Computed values

HfTaIn4 (P4/mmm) was studied in HSE03, where its volume equals 22.4 Å³/atom. Ba2Ca2As2O (I4/mmm) was studied in hybrid DFT (HSE06), where its electron effective mass equals 0.24 m_e. GeV3C3Sn (Amm2) was studied in DFT-PBEsol, where its formation energy equals 0.46 eV/atom. Zn4S2SeTe (Pm) (uniaxial strain ε = -0.8% along [100]) was studied in DFT (r2SCAN), where its longest distance from Te to its first shell of neighbours equals 2.605 Å and its mean transverse strain equals 0.192 %.